{"compound": "near-interface Si dangling bond backed by three Si, SiO2 on Si(001)", "system": "0.7 Å into the Si from interface 2, total charge 0, reaction: Si• + H2 → Si-H + H", "method": "HSE06", "remark": "one path at one site in one model; the released atom ends up bonded, not free; an end point may not be fully relaxed; more than one step, with one saddle converged; this method missed its lab check", "forward energy barrier [eV]": 1.18}